Relaxed structures from a DFT study of NO adsorbed on Ir(111) precovered with 2.9 CH2CHCH2 per nm²

They can include metastable forms and reference structures, such as a clean host or a free molecule. Learned potentials proposed many of the starting structures, and made any amorphous part.

A slab (C9H15Ir96NO), relaxed in rev-vdW-DF2 with the first 64 atoms held:
122
Lattice="10.9144 0 0 -5.4572 9.4522 0 0 0 27.5" pbc="T T F"
Ir 1.364 0.788 6
Ir 4.093 0.788 6
Ir 6.822 0.788 6
Ir 9.55 0.788 6
Ir 0 3.151 6
Ir 2.729 3.151 6
Ir 5.457 3.151 6
Ir 8.186 3.151 6
Ir -1.364 5.514 6
Ir 1.364 5.514 6
Ir 4.093 5.514 6
Ir 6.822 5.514 6
Ir -2.729 7.877 6
Ir 0 7.877 6
Ir 2.729 7.877 6
Ir 5.457 7.877 6
Ir 0 0 8.228
Ir 2.729 0 8.228
Ir 5.457 0 8.228
Ir 8.186 0 8.228
Ir -1.364 2.363 8.228
Ir 1.364 2.363 8.228
Ir 4.093 2.363 8.228
Ir 6.822 2.363 8.228
Ir -2.729 4.726 8.228
Ir 0 4.726 8.228
Ir 2.729 4.726 8.228
Ir 5.457 4.726 8.228
Ir -4.093 7.089 8.228
Ir -1.364 7.089 8.228
Ir 1.364 7.089 8.228
Ir 4.093 7.089 8.228
Ir 0 1.575 10.456
Ir 2.729 1.575 10.456
Ir 5.457 1.575 10.456
Ir 8.186 1.575 10.456
Ir -1.364 3.938 10.456
Ir 1.364 3.938 10.456
Ir 4.093 3.938 10.456
Ir 6.822 3.938 10.456
Ir -2.729 6.301 10.456
Ir 0 6.301 10.456
Ir 2.729 6.301 10.456
Ir 5.457 6.301 10.456
Ir -4.093 8.665 10.456
Ir -1.364 8.665 10.456
Ir 1.364 8.665 10.456
Ir 4.093 8.665 10.456
Ir 1.364 0.788 12.684
Ir 4.093 0.788 12.684
Ir 6.822 0.788 12.684
Ir 9.55 0.788 12.684
Ir 0 3.151 12.684
Ir 2.729 3.151 12.684
Ir 5.457 3.151 12.684
Ir 8.186 3.151 12.684
Ir -1.364 5.514 12.684
Ir 1.364 5.514 12.684
Ir 4.093 5.514 12.684
Ir 6.822 5.514 12.684
Ir -2.729 7.877 12.684
Ir 0 7.877 12.684
Ir 2.729 7.877 12.684
Ir 5.457 7.877 12.684
Ir 2.727 0.009 14.909
Ir 5.481 -0.001 14.904
Ir 8.184 0.01 14.933
Ir 1.38 2.358 14.894
Ir 4.09 2.355 14.934
Ir 6.834 2.366 14.897
Ir 9.546 2.366 14.906
Ir -0.01 4.706 14.918
Ir 2.741 4.738 14.907
Ir 5.46 4.727 14.87
Ir 8.186 4.713 14.908
Ir -4.093 7.089 14.912
Ir -1.358 7.091 14.873
Ir 1.38 7.099 14.911
Ir 4.084 7.083 14.9
Ir -5.452 9.449 14.903
Ir 0.019 1.575 17.038
Ir -2.684 6.335 17.044
Ir -0.02 6.3 17.043
Ir -1.328 8.639 17.041
Ir 5.479 1.547 17.052
Ir 1.381 3.935 17.052
Ir 4.08 3.936 17.126
Ir 6.819 3.94 17.106
Ir 2.699 6.295 17.142
Ir 4.137 8.68 17.052
Ir 8.187 1.606 17.164
Ir 5.471 6.348 17.151
Ir -4.095 8.664 17.163
Ir 2.754 1.589 17.296
Ir -1.347 3.965 17.31
Ir 1.366 8.665 17.293
N 5.47 4.733 18.437
C 2.705 0.492 19.293
C 8.394 1.997 19.262
C -1.42 2.981 19.311
C 2.527 6.54 19.253
C 2.307 7.99 19.292
C -3.893 9.012 19.264
C 2.622 1.906 19.437
C -1.604 4.388 19.423
C 1.041 8.631 19.43
H 3.689 0.034 19.463
H 3.208 8.594 19.465
H 7.446 2.4 19.646
H -0.429 2.579 19.551
H 1.676 5.953 19.625
H 1.666 2.349 19.728
O 5.489 4.717 19.671
H -2.603 4.77 19.656
H 3.47 6.222 19.715
H -3.682 8.046 19.741
H 0.185 8.003 19.698
H -4.825 9.449 19.652
H 6.463 0.193 19.835
H 8.659 1.062 19.771
H 3.497 2.451 19.8
H -0.781 4.997 19.806

A slab (C9H15Ir96NO), relaxed in rev-vdW-DF2 with the first 64 atoms held:
122
Lattice="10.9144 0 0 -5.4572 9.4522 0 0 0 27.5" pbc="T T F"
Ir 1.364 0.788 6
Ir 4.093 0.788 6
Ir 6.822 0.788 6
Ir 9.55 0.788 6
Ir 0 3.151 6
Ir 2.729 3.151 6
Ir 5.457 3.151 6
Ir 8.186 3.151 6
Ir -1.364 5.514 6
Ir 1.364 5.514 6
Ir 4.093 5.514 6
Ir 6.822 5.514 6
Ir -2.729 7.877 6
Ir 0 7.877 6
Ir 2.729 7.877 6
Ir 5.457 7.877 6
Ir 0 0 8.228
Ir 2.729 0 8.228
Ir 5.457 0 8.228
Ir 8.186 0 8.228
Ir -1.364 2.363 8.228
Ir 1.364 2.363 8.228
Ir 4.093 2.363 8.228
Ir 6.822 2.363 8.228
Ir -2.729 4.726 8.228
Ir 0 4.726 8.228
Ir 2.729 4.726 8.228
Ir 5.457 4.726 8.228
Ir -4.093 7.089 8.228
Ir -1.364 7.089 8.228
Ir 1.364 7.089 8.228
Ir 4.093 7.089 8.228
Ir 0 1.575 10.456
Ir 2.729 1.575 10.456
Ir 5.457 1.575 10.456
Ir 8.186 1.575 10.456
Ir -1.364 3.938 10.456
Ir 1.364 3.938 10.456
Ir 4.093 3.938 10.456
Ir 6.822 3.938 10.456
Ir -2.729 6.301 10.456
Ir 0 6.301 10.456
Ir 2.729 6.301 10.456
Ir 5.457 6.301 10.456
Ir -4.093 8.665 10.456
Ir -1.364 8.665 10.456
Ir 1.364 8.665 10.456
Ir 4.093 8.665 10.456
Ir 1.364 0.788 12.684
Ir 4.093 0.788 12.684
Ir 6.822 0.788 12.684
Ir 9.55 0.788 12.684
Ir 0 3.151 12.684
Ir 2.729 3.151 12.684
Ir 5.457 3.151 12.684
Ir 8.186 3.151 12.684
Ir -1.364 5.514 12.684
Ir 1.364 5.514 12.684
Ir 4.093 5.514 12.684
Ir 6.822 5.514 12.684
Ir -2.729 7.877 12.684
Ir 0 7.877 12.684
Ir 2.729 7.877 12.684
Ir 5.457 7.877 12.684
Ir 8.194 0.009 14.905
Ir 1.373 2.345 14.911
Ir 4.09 2.349 14.886
Ir -1.358 2.361 14.929
Ir 6.832 2.355 14.894
Ir -2.711 4.725 14.897
Ir -0.01 4.707 14.917
Ir 2.73 4.74 14.902
Ir 5.46 4.731 14.896
Ir -1.36 7.104 14.918
Ir 1.387 7.08 14.916
Ir 4.1 7.086 14.932
Ir 6.814 7.088 14.9
Ir -2.724 9.445 14.927
Ir -0.004 9.434 14.899
Ir 5.456 9.447 14.863
Ir 5.485 1.573 17.035
Ir 1.375 3.919 17.05
Ir 4.112 3.907 17.033
Ir 6.806 3.946 17.044
Ir 0.034 1.576 17.109
Ir -2.726 6.304 17.056
Ir 0.01 6.296 17.056
Ir -4.078 8.621 17.105
Ir 1.384 8.653 17.064
Ir 4.074 8.678 17.096
Ir 2.767 1.599 17.174
Ir 8.155 1.585 17.155
Ir 5.471 6.24 17.17
Ir -1.346 3.949 17.273
Ir 2.712 6.287 17.313
Ir -1.343 8.643 17.286
N -5.43 9.432 18.422
C 4.124 0.322 19.295
C 3.03 1.307 19.269
C 8.292 1.946 19.256
C 8.588 3.389 19.287
C 5.05 6.21 19.265
C 3.643 6.657 19.334
C -1.024 3.949 19.419
C 2.52 5.787 19.422
C -1.5 8.367 19.432
H 5.134 0.722 19.464
H 7.735 4.059 19.465
H 2.685 4.722 19.615
H 5.193 5.184 19.636
H 3.486 7.706 19.602
H 2.091 0.935 19.698
H 9.091 1.324 19.679
H 7.321 1.708 19.708
H 3.323 2.268 19.714
H -0.201 3.284 19.698
H -2.487 7.988 19.713
O -5.433 9.414 19.662
H -0.935 4.972 19.794
H 1.585 6.18 19.829
H 5.738 6.91 19.757
H -0.658 7.78 19.807

A slab (C9H15Ir96NO), relaxed in rev-vdW-DF2 with the first 64 atoms held:
122
Lattice="10.9144 0 0 -5.4572 9.4522 0 0 0 27.5" pbc="T T F"
Ir 1.364 0.788 6
Ir 4.093 0.788 6
Ir 6.822 0.788 6
Ir 9.55 0.788 6
Ir 0 3.151 6
Ir 2.729 3.151 6
Ir 5.457 3.151 6
Ir 8.186 3.151 6
Ir -1.364 5.514 6
Ir 1.364 5.514 6
Ir 4.093 5.514 6
Ir 6.822 5.514 6
Ir -2.729 7.877 6
Ir 0 7.877 6
Ir 2.729 7.877 6
Ir 5.457 7.877 6
Ir 0 0 8.228
Ir 2.729 0 8.228
Ir 5.457 0 8.228
Ir 8.186 0 8.228
Ir -1.364 2.363 8.228
Ir 1.364 2.363 8.228
Ir 4.093 2.363 8.228
Ir 6.822 2.363 8.228
Ir -2.729 4.726 8.228
Ir 0 4.726 8.228
Ir 2.729 4.726 8.228
Ir 5.457 4.726 8.228
Ir -4.093 7.089 8.228
Ir -1.364 7.089 8.228
Ir 1.364 7.089 8.228
Ir 4.093 7.089 8.228
Ir 0 1.575 10.456
Ir 2.729 1.575 10.456
Ir 5.457 1.575 10.456
Ir 8.186 1.575 10.456
Ir -1.364 3.938 10.456
Ir 1.364 3.938 10.456
Ir 4.093 3.938 10.456
Ir 6.822 3.938 10.456
Ir -2.729 6.301 10.456
Ir 0 6.301 10.456
Ir 2.729 6.301 10.456
Ir 5.457 6.301 10.456
Ir -4.093 8.665 10.456
Ir -1.364 8.665 10.456
Ir 1.364 8.665 10.456
Ir 4.093 8.665 10.456
Ir 1.364 0.788 12.684
Ir 4.093 0.788 12.684
Ir 6.822 0.788 12.684
Ir 9.55 0.788 12.684
Ir 0 3.151 12.684
Ir 2.729 3.151 12.684
Ir 5.457 3.151 12.684
Ir 8.186 3.151 12.684
Ir -1.364 5.514 12.684
Ir 1.364 5.514 12.684
Ir 4.093 5.514 12.684
Ir 6.822 5.514 12.684
Ir -2.729 7.877 12.684
Ir 0 7.877 12.684
Ir 2.729 7.877 12.684
Ir 5.457 7.877 12.684
Ir 2.724 0.005 14.911
Ir 8.182 0.006 14.932
Ir 1.375 2.357 14.887
Ir 4.098 2.361 14.918
Ir 6.831 2.364 14.896
Ir 9.545 2.363 14.906
Ir -0.011 4.703 14.916
Ir 2.741 4.736 14.91
Ir 5.459 4.725 14.871
Ir 8.186 4.709 14.909
Ir -4.092 7.1 14.929
Ir -1.364 7.085 14.868
Ir 1.379 7.096 14.912
Ir 4.084 7.081 14.897
Ir -5.45 9.443 14.909
Ir 0.022 9.443 14.911
Ir 0.021 1.574 17.038
Ir -2.681 6.319 17.046
Ir -0.02 6.291 17.043
Ir -1.329 8.633 17.042
Ir 4.132 8.671 17.047
Ir 5.467 1.54 17.052
Ir 1.381 3.923 17.056
Ir 6.816 3.93 17.108
Ir 2.694 6.288 17.142
Ir 5.455 6.321 17.118
Ir 2.732 1.586 17.159
Ir 8.183 1.6 17.164
Ir 4.065 3.908 17.16
Ir -1.348 3.956 17.312
Ir -4.083 8.647 17.31
Ir 1.361 8.661 17.294
N 5.471 4.735 18.438
C 2.593 1.225 19.262
C 8.399 1.99 19.263
C -1.412 2.971 19.31
C 2.519 6.543 19.251
C 2.291 7.992 19.289
C -3.163 9.233 19.298
C -1.597 4.38 19.425
C 1.023 8.63 19.429
C -4.464 8.67 19.442
H -0.417 2.573 19.546
H -2.31 8.568 19.488
H 3.188 8.601 19.464
H 1.673 5.95 19.625
H 3.562 1.482 19.71
H 1.793 1.851 19.681
H 7.453 2.394 19.651
O 5.507 4.748 19.672
H -2.596 4.76 19.662
H 3.463 6.229 19.715
H 0.167 8.003 19.697
H -5.288 9.339 19.707
H 6.442 0.192 19.832
H 8.661 1.054 19.773
H -0.772 4.987 19.805
H 6.354 7.651 19.828

A slab (C9H15Ir96NO), relaxed in rev-vdW-DF2 with the first 64 atoms held:
122
Lattice="10.9144 0 0 -5.4572 9.4522 0 0 0 27.5" pbc="T T F"
Ir 1.364 0.788 6
Ir 4.093 0.788 6
Ir 6.822 0.788 6
Ir 9.55 0.788 6
Ir 0 3.151 6
Ir 2.729 3.151 6
Ir 5.457 3.151 6
Ir 8.186 3.151 6
Ir -1.364 5.514 6
Ir 1.364 5.514 6
Ir 4.093 5.514 6
Ir 6.822 5.514 6
Ir -2.729 7.877 6
Ir 0 7.877 6
Ir 2.729 7.877 6
Ir 5.457 7.877 6
Ir 0 0 8.228
Ir 2.729 0 8.228
Ir 5.457 0 8.228
Ir 8.186 0 8.228
Ir -1.364 2.363 8.228
Ir 1.364 2.363 8.228
Ir 4.093 2.363 8.228
Ir 6.822 2.363 8.228
Ir -2.729 4.726 8.228
Ir 0 4.726 8.228
Ir 2.729 4.726 8.228
Ir 5.457 4.726 8.228
Ir -4.093 7.089 8.228
Ir -1.364 7.089 8.228
Ir 1.364 7.089 8.228
Ir 4.093 7.089 8.228
Ir 0 1.575 10.456
Ir 2.729 1.575 10.456
Ir 5.457 1.575 10.456
Ir 8.186 1.575 10.456
Ir -1.364 3.938 10.456
Ir 1.364 3.938 10.456
Ir 4.093 3.938 10.456
Ir 6.822 3.938 10.456
Ir -2.729 6.301 10.456
Ir 0 6.301 10.456
Ir 2.729 6.301 10.456
Ir 5.457 6.301 10.456
Ir -4.093 8.665 10.456
Ir -1.364 8.665 10.456
Ir 1.364 8.665 10.456
Ir 4.093 8.665 10.456
Ir 1.364 0.788 12.684
Ir 4.093 0.788 12.684
Ir 6.822 0.788 12.684
Ir 9.55 0.788 12.684
Ir 0 3.151 12.684
Ir 2.729 3.151 12.684
Ir 5.457 3.151 12.684
Ir 8.186 3.151 12.684
Ir -1.364 5.514 12.684
Ir 1.364 5.514 12.684
Ir 4.093 5.514 12.684
Ir 6.822 5.514 12.684
Ir -2.729 7.877 12.684
Ir 0 7.877 12.684
Ir 2.729 7.877 12.684
Ir 5.457 7.877 12.684
Ir 5.469 0.01 14.913
Ir -1.356 2.359 14.881
Ir 1.379 2.361 14.887
Ir 4.103 2.359 14.918
Ir 6.825 2.353 14.898
Ir -2.721 4.724 14.878
Ir -0.011 4.729 14.929
Ir 2.733 4.721 14.881
Ir 5.452 4.737 14.931
Ir -1.35 7.097 14.892
Ir 1.359 7.097 14.927
Ir 4.088 7.09 14.886
Ir 6.817 7.092 14.923
Ir -5.453 9.443 14.887
Ir -2.728 9.446 14.942
Ir 8.173 0 14.96
Ir 0.054 1.555 17.038
Ir 1.372 3.943 17.041
Ir 6.832 3.972 17.027
Ir 2.759 6.262 17.049
Ir 5.492 1.601 17.14
Ir -2.691 6.291 17.054
Ir -1.356 8.678 17.05
Ir 4.1 8.665 17.053
Ir 2.706 1.597 17.154
Ir 8.22 1.585 17.175
Ir -1.348 3.943 17.232
Ir 4.078 3.924 17.186
Ir 0.005 6.273 17.161
Ir 5.463 6.277 17.193
Ir -4.052 8.659 17.18
Ir 1.401 8.659 17.254
N 8.83 2.769 18.649
C 2.885 2.154 19.206
C 5.353 2.204 19.183
C 4.101 3.016 19.173
C 5.509 6.328 19.344
C 0.117 6.542 19.275
C 5.584 7.759 19.288
C 0.35 7.986 19.289
C -4.118 8.533 19.32
H 4.641 8.322 19.387
H -0.53 8.627 19.445
C 1.637 8.592 19.399
H 6.239 2.769 19.506
H 1.98 2.671 19.558
H 1.224 0.094 19.716
H 6.399 5.81 19.719
H 0.953 5.95 19.67
H 4.566 5.919 19.72
H -0.841 6.238 19.715
H 2.458 7.932 19.695
H -3.235 8.007 19.705
H 7.168 0.155 19.795
H 3.033 1.218 19.769
H 5.266 1.283 19.786
H 4.085 3.901 19.832
O 8.825 2.747 19.857
